Calculated properties

crystal	symmetry	theory	cell volume per atom [Å3/atom]
ScBiO2Cl2	P4mm	r2SCAN+rVV10	17.2